Computed values

## Ga1 In2 La1 Sc2 in I4/mmm
LDA results
near-Fermi-level density of states (DOS, window half-width ≈ 0.4 eV): 0.699 states/eV per atom

## La3 Lu2 S3 Se3 Y1 in Cm
optB86b-vdW results
near-Fermi-level density of states (DOS, window half-width ≈ 0.4 eV): 0.479 states/eV per atom

## Sc6Ru2LiAg3 in I4mm
r²SCAN results
near-Fermi-level density of states (DOS, window half-width ≈ 0.4 eV): 0.677 states/eV per atom
highest Γ-point phonon frequency of the simulation cell: 370.2 1/cm
excess enthalpy over a mechanical mixture of P4/mmm Sc3RuAg2 and P4/mmm Sc3RuLi2: -15.98 meV per atom

## Fe3 Ta2 V1 in R-3m
r²SCAN results
remark: doubtful
near-Fermi-level density of states (DOS, window half-width ≈ 0.4 eV): 0.819 states/eV per atom
near-EF spin polarization: 15.49 %
maximum atom-resolved spin moment: 2.297 μ_B

## Cd1 In6 Y3 Zn2 in C2/m, ε_[010] = -1%, uniaxial
PBEsol results
near-Fermi-level density of states (DOS, window half-width ≈ 0.4 eV): 0.356 states/eV per atom
elastic strain energy: 0.766 meV per atom
uniaxial stress σ (positive in tension): -1.198 GPa

## Nb4 S1 Te1 in Imma
r²SCAN+rVV10+SOC results
near-Fermi-level density of states (DOS, window half-width ≈ 0.4 eV): 0.585 states/eV per atom
excess enthalpy over a mechanical mixture of P4/nmm Nb2Te and P4/nmm Nb2S: -2.153 meV per atom

## Au2 Cu1 in P-1
vdW-DF3-opt1 results
near-Fermi-level density of states (DOS, window half-width ≈ 0.4 eV): 0.283 states/eV per atom

## Ca1 Co3 Si6 Sr2 in C2/m
PBEsol results
near-Fermi-level density of states (DOS, window half-width ≈ 0.4 eV): 0.707 states/eV per atom
Hill-averaged shear modulus GH: 59.14 GPa
E_VRH: 146.7 GPa
Poisson's ratio (Voigt–Reuss–Hill average): 0.240
longitudinal sound velocity vl (polycrystalline): 6.277 km/s
polycrystalline shear wave velocity: 3.670 km/s

## Ir1 Pt10 Rh1 in C2/m, biaxial ε∥ = +4.5%, (001) plane
HSE12 results
near-Fermi-level density of states (DOS, window half-width ≈ 0.4 eV): 0.922 states/eV per atom
direction-averaged in-plane stress σip (positive for tension): 4.040 GPa

## In3 La1 Sc2 in P4/mmm
WC results
near-Fermi-level density of states (DOS, window half-width ≈ 0.4 eV): 0.803 states/eV per atom

## C2 Mo1 Ta1 in P-6
SCAN results
near-Fermi-level density of states (DOS, window half-width ≈ 0.4 eV): 0.365 states/eV per atom

## Ni1 Se2 in P-3m1
LDA results
near-Fermi-level density of states (DOS, window half-width ≈ 0.4 eV): 0.474 states/eV per atom
highest Γ-point phonon frequency of the simulation cell: 275.1 1/cm

## Lu1 O2 Sc1 Y6 in Fm-3m
PBEsol results
near-Fermi-level density of states (DOS, window half-width ≈ 0.4 eV): 1.090 states/eV per atom
Hill-averaged shear modulus GH: 29.65 GPa
E_VRH: 78.02 GPa
highest Γ-point phonon frequency of the simulation cell: 315.1 1/cm
excess enthalpy over a mechanical mixture of Pm-3m Y3ScO and Pm-3m Y3LuO: 0.727 meV per atom
Poisson's ratio (Voigt–Reuss–Hill average): 0.316

## Co2 Ir1 Ni1 in F222
r²SCAN results
near-Fermi-level density of states (DOS, window half-width ≈ 0.4 eV): 0.783 states/eV per atom
near-EF spin polarization: -42.25 %
highest Γ-point phonon frequency of the simulation cell: 256.9 1/cm
maximum atom-resolved spin moment: 2.053 μ_B
excess enthalpy over a mechanical mixture of I41/amd IrCo and I41/amd NiCo: -31.10 meV per atom

## 1T-NbS2 in P-3m1
LDA results
near-Fermi-level density of states (DOS, window half-width ≈ 0.4 eV): 0.528 states/eV per atom

## Ag4 La1 Mg2 Sr5 in I4/mmm
PBEsol results
near-Fermi-level density of states (DOS, window half-width ≈ 0.4 eV): 0.783 states/eV per atom
Hill-averaged shear modulus GH: 14.86 GPa
E_VRH: 38.26 GPa
c11: 53.84 GPa
c12: 17.00 GPa
c13: 23.92 GPa

## SrCuAs in P-6m2
BEEF-vdW results
near-Fermi-level density of states (DOS, window half-width ≈ 0.4 eV): 0.204 states/eV per atom

## Al2 Cu1 Si1 Sr1 in C2
HSE06 results
near-Fermi-level density of states (DOS, window half-width ≈ 0.4 eV): 0.192 states/eV per atom

## Sc2MnAgC in P4/mmm
HSE06 results
near-Fermi-level density of states (DOS, window half-width ≈ 0.4 eV): 0.416 states/eV per atom
maximum atom-resolved spin moment: 3.590 μ_B

## L12 TiAl3
MS-B86bl results
near-Fermi-level density of states (DOS, window half-width ≈ 0.4 eV): 0.545 states/eV per atom

## B6 Mo2 W1 in R-3m
vdW-DF3-opt1 results
near-Fermi-level density of states (DOS, window half-width ≈ 0.4 eV): 0.414 states/eV per atom

## Hf3 Se5 Te3 Ti1 in P3m1, at 8 gigapascals
rVV10 results
near-Fermi-level density of states (DOS, window half-width ≈ 0.4 eV): 0.326 states/eV per atom

## Ag1 Li1 Lu1 in P-62m
vdW-DF-cx results
near-Fermi-level density of states (DOS, window half-width ≈ 0.4 eV): 0.760 states/eV per atom

## Ag3 Si1 in C2/m
r²SCAN results
near-Fermi-level density of states (DOS, window half-width ≈ 0.4 eV): 0.321 states/eV per atom